Within r2SCAN + a Boltzmann size-effect model, ScNiAl$_{2}$ in Cmcm ((100) surface orientation, [001] transport direction, no grain boundaries, purely diffuse surface scattering) (remark: not checked against measurements; its bulk resistivity comes from a calculation that missed its lab check) is found to have a square-wire resistivity at 295 K (5 nm wide) of 69.1 μΩ cm, a square-wire resistivity at 295 K (10 nm wide) of 47.6 μΩ cm and a square-wire resistivity at 295 K (20 nm wide) of 36.1 μΩ cm.
Within r2SCAN, bcc Mo Σ3 (112)[1$\bar{1}$0] symmetric tilt grain boundary containing P solute (areal solute density 1/0.73 nm⁻²) (remark: this method missed its lab check) is found to have a segregation energy from a substitutional site in bulk Mo (negative if bound) (most stable site) of -0.47 eV.
Within HISS, an interstitial O2 molecule in amorphous In-Zn oxide (In:Zn = 1:3) (at a site beside a void where it rests at charge 0 as a triplet O2 molecule, with O bonded to no metal, and O bonded to Zn at 2.27 Å, Fermi level at the conduction band minimum, against O2 gas) (remark: a learned potential made the glass; not checked against measurements, and a related check on crystals missed; without dispersion; one site in one model; includes a lasting rearrangement of the glass) is found to have a formation energy (charge -2) of -0.83 eV.
Within r2SCAN+rVV10, Ge-substituted Pca2₁ ZrO$_{2}$, 6.25% of cation sites (uniform switching with polar-spacer interchange, (001) film, ε$_{biax}$ = +2%, one quasirandom Zr$_{30}$Ge$_{2}$O$_{64}$ cell) is found to have a volume per cation site (at the transition state) of 34.89 Å³ and a calculated band gap (at the transition state) of 4.4 eV.
the reaction BHOC(CF3)(CHC(CF3)(O))* → BOC(CF3)(CHC(CF3)(O))* + H* on Ru(0001) was studied in harmonic transition-state theory on rev-vdW-DF2 (remark: this method missed its lab check on barriers), where its log10 of the forward rate constant in s⁻¹ (200 °C) equals 11.7, its log10 of the forward rate constant in s⁻¹ (300 °C) equals 12.0, its log10 of the forward rate constant in s⁻¹ (400 °C) equals 12.2 and its log10 of the backward rate constant in s⁻¹ (300 °C, per site at unit coverages) equals 11.5.
Within BEEF-vdW on rescaled rev-vdW-DF2 geometries, one Si atom filling a single Ni vacancy 4.2 Å beneath the Al/Ni-terminated (110) facet of NiAl (remark: the same calculation in rev-vdW-DF2 missed its lab check on pure metals) is found to have a substitution energy (Si taken from solid Si, Ni returned to ferromagnetic solid Ni) of 2.12 eV.
Within ωB97M-V//ωB97X-D3(BJ), gaseous c-C5F8 (name: octafluorocyclopentene) (remark: not checked against measurements) is found to have an anion vertical detachment energy of 2.24 eV.
Within r2SCAN+rVV10//rev-vdW-DF2, the Al(CH$_{3}$CH(CH$_{2}$)CH$_{3}$)2Cl surface species on the Al-terminated (110) facet of Al$_{3}$Ti (remark: the same calculation in rev-vdW-DF2 missed its lab check on binding energies; some starts fell apart, so it may be short-lived) is found to have a harmonic free energy of adsorption at 10 Pa (200 °C) of -0.12 eV, a harmonic free energy of adsorption at 10 Pa (300 °C) of 0.18 eV and a harmonic free energy of adsorption at 10 Pa (400 °C) of 0.48 eV.
Within harmonic transition-state theory on r2SCAN+rVV10//rev-vdW-DF2, the reaction CH3N* → CH3* + N* on Al-terminated γ-TiAl(110) (remark: the same calculation in rev-vdW-DF2 missed its lab check on barriers; the slab's lower magnetic state isn't used) is found to have a log10 of the forward rate constant in s⁻¹ (200 °C) of 1.1, a log10 of the forward rate constant in s⁻¹ (300 °C) of 3.2 and a log10 of the forward rate constant in s⁻¹ (400 °C) of 4.7.
Al on Si's site next to a vacancy of Si in diamond cubic Si in Fd-3m (charge -2, spin 1/2, about C2h symmetry, nucleus: Si with 4 Si at 2.34 to 2.37 Å, 2.36 Å from the atom with the most spin, mean of 4 alike) was studied in DD-PBE0 on HSE06 geometries (remark: the isotropic part lacks core polarization), where its isotropic ²⁹Si hyperfine coupling a equals -3.56 MHz and its axial ²⁹Si hyperfine coupling b (A∥ = a + 2b) equals -2.69 MHz.
gaseous AsCl2(NHMe)⁺ (doublet, cation of: dichloro(methylamino)arsine) was studied in ωB97X-D3(BJ) (remark: the ion is at best metastable), where its Hirshfeld charge on the As atom equals 0.51 e, its Hirshfeld charge on each Cl atom equals -0.01 e, its Hirshfeld charge on the methylamido ligand equals 0.49 e, its Hirshfeld spin population on the As atom equals 0.06, its Hirshfeld spin population on each Cl atom equals 0.03 and its Hirshfeld spin population on the methylamido ligand equals 0.88.
Within transition-state theory on RPBE//r2SCAN+rVV10, the reaction BH2* → BH* + H* (decomposition of an adsorbed fragment; the group's H moves to a surface Si atom that is three or more bonds from its site, and its B atom bonds to a surface Si atom that is two bonds from its site) at the two atoms of one dimer (Si-BH2 and Si-H) on otherwise pristine Si(001)-2×1 surface except for one Ge atom located just underneath the site (A = 2.36 nm² per surface cell) (remark: r2SCAN+rVV10 missed its lab check on barriers; a spin crossing wasn't calculated; a structure isn't fully relaxed; the path was followed in a higher electronic state; the surface rearranged as it relaxed) is found to have a log10 of the rate constant of crossing the barrier in s⁻¹ (400 °C) of -0.1, a log10 of the rate constant of crossing the barrier in s⁻¹ (600 °C) of 3.1, a log10 of the rate constant of crossing the barrier in s⁻¹ (800 °C) of 5.1 and a log10 of the rate constant of crossing the barrier in s⁻¹ (1000 °C) of 6.5.
Within rev-vdW-DF2, the dissociation of adsorbed SiI$_{3}$CH$_{3}$ into adsorbed CH$_{3}$ and SiI$_{3}$ on the Si-terminated TaSi$_{2}$(10$\bar{1}$2) surface (remark: not checked against measurements) is found to have a reaction energy (each species adsorbed separately) of -0.91 eV.
the gas-phase oxidative addition MoCp2 + NH3 → MoH(NH2)Cp2 was studied in ωB97M-V//ωB97X-D3(BJ) (remark: this method missed its lab check on transition metals' reaction enthalpies), where its reaction enthalpy at 298 K equals -28.6 kJ/mol, its Gibbs energy of reaction at 100 °C and 1 bar equals 34.8 kJ/mol, its Gibbs energy of reaction at 200 °C and 1 bar equals 51.0 kJ/mol, its Gibbs energy of reaction at 300 °C and 1 bar equals 66.9 kJ/mol and its Gibbs energy of reaction at 400 °C and 1 bar equals 82.4 kJ/mol.
an isolated pair of neutral S and In atoms (lowest electronic state found, spin-unrestricted) was studied in scalar-relativistic r2SCAN, where its net number of unpaired spins (0.25 Å apart) equals 1, its net number of unpaired spins (0.3 Å apart) equals 1, its net number of unpaired spins (0.35 Å apart) equals 1, its net number of unpaired spins (0.4 Å apart) equals 3, its net number of unpaired spins (0.5 Å apart) equals 1 and its net number of unpaired spins (0.6 Å apart) equals 1.
Si$_{2}$Cl$_{6}$ adsorbed on the Si-terminated CoSi$_{2}$(111) surface pre-covered by 2.7 Co nm⁻² (in-plane cell area 1.12 nm²) was studied in r2SCAN+rVV10//rev-vdW-DF2 (remark: the same calculation in rev-vdW-DF2 missed its lab check on clean surfaces; may include the slab's own magnetism; it binds differently on the clean surface), where its change in adsorption energy from the clean surface (positive if weaker) equals -0.35 eV.
the reaction CoCp2* + O* → Co(cyclo[CCHCHCHCH])(Cp)* + OH* on Co(0001) was studied in optB88-vdW//rev-vdW-DF2 (remark: this method puts whole depositions too far uphill), where its reaction energy (each species adsorbed separately) equals -1.15 eV.
the aqueous SiF$_{3}$-OSi(OSiH$_{3}$)$_{3}$ + HF$_{2}$⁻ reaction (Si–O cleavage, SiO$_{2}$ cluster model) (explicit solvation by 3 further H2O, 1 mol dm⁻³ etchant, by an associative mechanism) was studied in PBE0-D3(BJ)/SMD//B3LYP-D4 (remark: this method missed its lab check; no saddle was found, so a constrained structure stands in for it), where its Gibbs energy of the first transition state relative to the separated reactants (Si-F forms, 25 °C) equals 28.1 kJ/mol and its Gibbs energy of the fourth transition state relative to the separated reactants (Si-O breaks, 25 °C) equals -15.5 kJ/mol.
Within ωB97M-V//ωB97X-D3(BJ), the gas-phase dissociation IrCl3(NH2)⁻ → IrCl2(NH2)⁻ + Cl (remark: not checked against measurements; a ground state's spin is unsure) is found to have a dissociation energy at 0 K of 3.82 eV.
Within transition-state theory on rev-vdW-DF2//r2SCAN+rVV10, the reaction O-[C3H9Si]* + WF6 → O-WF5* + [C3H9Si]F at a full inhibitor layer of (dimethylamino)trimethylsilane (bound by SiMe3(NMe2) + H* → SiC3H9* + C2H7N; 2.8 per nm²) on amorphous SiO$_{2}$ with 4.1×10¹⁴ OH/cm² (lateral cell area 1.45 nm², under 10 Pa of gas) (remark: not checked against measurements; one patch of a glass that a learned potential made; the slab has a lower form; with estimated vibrations) is found to have a log10 of the net rate per site in s⁻¹, ignoring competing reactions (250 °C) of -15.4, a log10 of the net rate per site in s⁻¹, ignoring competing reactions (400 °C) of -12.2 and a log10 of the net rate per site in s⁻¹, ignoring competing reactions (550 °C) of -10.2.
the reaction SiHN(CH3)2* → N(CH3)2* + SiH* on Si-terminated MnP-type RhSi(011) (axes b < a < c) was studied in optB88-vdW//rev-vdW-DF2 (remark: the same calculation in rev-vdW-DF2 missed its lab check), where its activation barrier from the adsorbed reactant equals 0.57 eV.
Within r2SCAN+rVV10, polar orthorhombic Hf$_{0.5}$Zr$_{0.5}$O$_{2}$ (space group 29) with cation-site Al at 6.25% and compensating O vacancies on 1.56% of the O sublattice (uniform switching with polar-spacer interchange, (111) film, ε$_{biax}$ = -1%, one quasirandom Hf$_{15}$Zr$_{15}$Al$_{2}$O$_{63}$ cell) (remark: this method missed its lab check; real films switch at far lower fields) is found to have an intrinsic coercive field from the path's steepest slope (forward) of 7.2 MV/cm and an intrinsic coercive field from the path's steepest slope (backward) of 5.1 MV/cm.
Hf$_{0.5}$Zr$_{0.5}$O$_{2}$ (polar orthorhombic, No. 29) doped with Sc and Ta on 12.5% and 12.5% of the cation sites respectively (unstressed, disorder represented by a single Hf$_{12}$Zr$_{12}$Sc$_{4}$Ta$_{4}$O$_{64}$ quasirandom cell) was studied in r2SCAN+rVV10 (remark: not checked against measurements), where its calculated band gap (counting any defect levels) equals 4.1 eV.
a two-atom system of uncharged Sr and Tl in free space (head-on impact, CM-frame energies, lowest electronic state obtained) was studied in scalar-relativistic MP2 (remark: not checked against measurements; lacks spin-orbit coupling, which matters here), where its distance of closest approach (at 1 eV) equals 2.531 Å, its distance of closest approach (at 3 eV) equals 2.252 Å, its distance of closest approach (at 10 eV) equals 1.907 Å, its distance of closest approach (at 30 eV) equals 1.581 Å and its distance of closest approach (at 100 eV) equals 1.247 Å.
A phosphorus monovacancy (VP) in zinc blende GaP in F$\bar{4}$3m (charge +2, spin 1/2, about C3v symmetry, nucleus: Ga with 3 P at 2.31 Å, with the most spin, mean of 3 alike) was studied in r2SCAN on HSE06 geometries (remark: this charge is never the stable one; the isotropic part lacks core polarization; in a test radical the isotropic part was over 25% off the all-electron value), where its isotropic ⁶⁹Ga hyperfine coupling a equals 71.7 MHz and its axial ⁶⁹Ga hyperfine coupling b (A∥ = a + 2b) equals 30.8 MHz.
Within CCSD(T)//ωB97X-D3(BJ), the abstraction reaction MoI$_{4}$ + H → MoI$_{3}$ + HI in the gas phase (remark: the same calculation in ωB97M-V missed its lab check on transition metals' reaction enthalpies) is found to have a reaction enthalpy at 298 K of -75.0 kJ/mol.
gaseous HCOF (name: formyl fluoride) was studied in binary-encounter-Bethe (BEB) theory on Hartree-Fock orbitals with an ωB97M-V threshold, where its peak total electron-impact ionization cross section equals 4.06 Å².
N on O's site in amorphous In-Zn oxide (In:Zn = 2:1) (at an O site originally bonded to In at 2.05 Å, In at 2.10 Å, In at 2.20 Å, In at 2.34 Å) was studied in HSE06 (remark: a learned potential made the glass; not checked against measurements, and a related check on crystals missed; a single hole may be bound too weakly; one site in one model), where its transition level below conduction band (+1/0) equals -0.47 eV, its transition level below conduction band (0/-1) equals -0.10 eV, its transition level above valence band (+1/0) equals 2.36 eV and its transition level above valence band (0/-1) equals 1.99 eV.
Within r2SCAN+rVV10, one titanium atom on an unsupported, defect-free monolayer of 1H-MoTe$_{2}$ (adsorption site, 63-atom periodic sheet) is found to have a highest filled level relative to the vacuum (on the atom's side) of -3.80 eV and a lowest empty level relative to the vacuum (on the atom's side) of -3.54 eV.
Within scalar-relativistic MP2, a two-atom system of uncharged Te and Hg in free space (lowest electronic state found, unrestricted calculation) (remark: unlike r2SCAN's) is found to have a net number of unpaired spins (2.6 Å apart) of 0.00.
Within RPBE, Cr migration by the vacancy mechanism in Cu in Fm-3m (path: the lowest for long-range travel, on Cu's site, paired with a vacancy of Cu) (remark: a rival form or path lies close; the same calculation in PBEsol missed its lab check) is found to have a migration volume (positive if pressure raises the barrier) of 1.8 Å³, a slope of the migration barrier with tensile biaxial strain in the (111) plane (minimum over orientations) of -21 meV/%, a slope of the migration barrier with tensile biaxial strain in the (111) plane (maximum over orientations) of -16 meV/%, a slope of the migration barrier with tensile strain under uniaxial stress along [100] (minimum over orientations) of -55 meV/% and a slope of the migration barrier with tensile strain under uniaxial stress along [100] (maximum over orientations) of 30 meV/%.
the reaction 3 MoF6(g) + 7 SiH3CH3(g) → Mo3Si(s) + 6 SiF3CH3(g) + 10 H2(g) + CH4(g) was studied in optB88-vdW//rev-vdW-DF2 (remark: this method missed its lab check, putting depositions too far uphill), where its electronic reaction energy equals -21.40 eV, its reaction free energy with each gas at 1 bar (200 °C) equals -25.09 eV, its reaction free energy with each gas at 1 bar (300 °C) equals -25.81 eV and its reaction free energy with each gas at 1 bar (400 °C) equals -26.54 eV.